TlYbS2 in P63/mmc, using the CsYbS2 cell parameters by MACE-MPA-0 (machine-learned potential) -> elastic stiffness constant C44 6.42 GPa, νH 0.277, longitudinal sound velocity vl (polycrystalline) 1.978 km/s, isotropic aggregate VS 1.099 km/s, Debye temperature derived from elastic moduli 116.1 K
ordered Cd0.8Zn0.2S in R3m by Stillinger-Weber (force field) -> bulk modulus B 69 GPa
BaLaTi2N5 in P4/mmm, on the lattice of BaLaTi2O5 by SevenNet-l3i5 (machine-learned potential) -> GH 63.40 GPa, polycrystalline Young's modulus (Hill) 168.7 GPa, elastic stiffness constant C11 258.8 GPa, elastic stiffness constant C12 142.3 GPa, elastic stiffness constant C13 134.0 GPa, elastic stiffness constant C33 184.7 GPa
C4H8N2O4 in C2/m, at a pressure of 6 GPa by HSE06+BSE -> binding energy of the lowest Q = 0 exciton 2.362 eV, lowest dipole-allowed exciton energy 3.919 eV
Ag3Ga in Pm-3m by PET-OMAD-S (machine-learned potential) -> longitudinal sound velocity vl (polycrystalline) 3.591 km/s, isotropic aggregate VS 1.487 km/s, Debye temperature derived from elastic moduli 197.4 K
Sc2SbPO6 in R3m by HSE06 -> volume 14.7 Å3/atom
Nb4P5 in I4/m, -0.5% (001) biaxial strain by PET-OMat-S (machine-learned potential) -> E_strain 0.664 meV/atom, average in-plane stress (tensile positive) -1.266 GPa
Ca2Sc2O5 in P4/mmm by HSE06 -> electron band mass 0.77 mₑ
InGa5Te3Se3 in Cm by r²SCAN+D3(BJ) -> volume 28.6 Å3/atom
In2AsP in P4/mmm by r2SCAN -> volume 21.9 Å3/atom
Pd5Cu in P4/mmm by LDA -> density of electronic states g(E) within roughly 0.2 eV on either side of the Fermi level 1.774 states/eV per atom
IrCo6Ag5 in Cmmm by HSE12 -> computed Eg 0.00 eV
W2Fe6SiGe3 in I4mm by r2SCAN -> volume 11.7 Å3/atom
CsNa2VSe4 in I-42m by N12-SX -> computed Eg 2.06 eV
MnIrO4 in P21 by rVV10+SOC -> density of electronic states g(E) within roughly 0.4 eV on either side of the Fermi level 0.416 states/eV per atom, largest local magnetic moment (spin contribution) 2.791 Bohr magnetons, largest orbital moment magnitude on any atom 0.036 Bohr magnetons
Mg4Te2I3Br in Cm by PET-OMat-S+D3(BJ) (machine-learned potential) -> volume 29.5 Å3/atom